Calculated properties

Within PBE, orthorhombic InGaAlAs3 [Imm2] (remark: without LO-TO splitting) is found to have a highest phonon wavenumber at q = 0 (without LO–TO splitting) of 349 cm^-1.
In5N2P3 [Imm2] was studied in PBEsol (remark: without LO-TO splitting), where its highest phonon wavenumber at q = 0 (without LO–TO splitting) equals 493 cm^-1.
TiNbRu2 [P4/mmm] was studied in PBEsol (remark: without LO-TO splitting), where its highest phonon wavenumber at q = 0 (without LO–TO splitting) equals 298 cm^-1.
trigonal Ba2SrSi6 [P-3m1] was studied in PBEsol (remark: without LO-TO splitting), where its highest phonon wavenumber at q = 0 (without LO–TO splitting) equals 420 cm^-1.